According to r²SCAN+rVV10, Hf2HS (P4/nmm) has an atomic volume of 15.0 Å3/atom.

At the r2SCAN level, antifluorite potassium oxide shows a bulk modulus B0 of 33 GPa.